## Bi2AlS4I (C2/m), +2% biaxial (001) strain at constant perpendicular cell length
DFT-HSE06 results
E_onset (α = 10 μm⁻¹): 2.937 eV
reflectivity at 589 nm: 27.70 %
refractive index at a wavelength of 589 nm: 3.222
Im(ñ) at 589 nm: 0.023
refractive index at a wavelength of 193 nm: 1.244
Im(ñ) at 193 nm: 1.579

## Ba2MnTaO6 (Fm-3m), on the lattice of Ba2YbTaO6
PBEsol+DMFT results
calculated E_g: 0.58 eV

## Mg2MnBr6 (R-3)
HLE17 results
magnetic moment per atom: 0.56 μ_B/atom

## SrSnS2 (Pmc21)
AM05 results
remark: doubtful: the gap is so narrow that the bands may be inverted
electron band mass: 0.11 m0

## Ga4AlAsN6 (R3)
HLE17 results
calculated E_g^dir: 2.007 eV

## Cs3MnCl5 (I4/mcm)
DFT-HSE06 results
Voigt–Reuss–Hill shear modulus: 6.15 GPa
E_Hill: 15.60 GPa
C11: 16.09 GPa
C12: 7.00 GPa
C13: 9.20 GPa
C33: 18.65 GPa

## HfAu4Cd (C2/m)
vdW-DF-cx results
DOS near E_F (about ±0.2 eV): 0.319 states/eV per atom

## MnFe2Pt2Ni5 (P4/mmm)
DFT-PBEsol results
DOS near E_F (about ±0.2 eV): 1.283 states/eV per atom
spin polarisation of the electronic states near the Fermi level: -24.50 %
maximum local spin moment: 3.141 μB

## Cs4CdAs2 (R-3m)
LAK results
calculated E_g: 0.75 eV

## AlB2NSb2 (P3m1)
DFT (LDA) results
atomic volume: 15.4 A^3/atom

## C14H4I6N4 (P-1)
r²SCAN+D3(BJ)-ATM+SOC results
remark: doubtful
electron band mass: 5.42 m0

## La2Ru2CPb2 (C2/m), pressure: 2 GPa
DFT-r2SCAN results
DOS near E_F (about ±0.2 eV): 0.515 states/eV per atom